Calculated properties

As on Al's site in wurtzite AlN (P63mc) (charge -1, spin 1/2, about Cs symmetry, nucleus: Al with 4 N at 1.82 to 1.91 Å, 3.43 Å from the atom with the most spin) was studied in PBEsol on HSE06 geometries (remark: this charge is never the stable one; the isotropic part lacks core polarization), where its isotropic ²⁷Al hyperfine coupling a equals -4.42 MHz and its axial ²⁷Al hyperfine coupling b (A∥ = a + 2b) equals 1.22 MHz. Within r2SCAN on HSE06 geometries, the V_{Al} defect in corundum (Al2O3) (charge 0, spin 3/2, about C3 symmetry, nucleus: Al with 6 O at 1.85 to 1.97 Å, 4.0 Å from the atom with the most spin, mean of 3 alike) (remark: the ground state is unsure; the isotropic part lacks core polarization) is found to have an isotropic ²⁷Al hyperfine coupling a of 1.52 MHz and an axial ²⁷Al hyperfine coupling b (A∥ = a + 2b) of 0.67 MHz.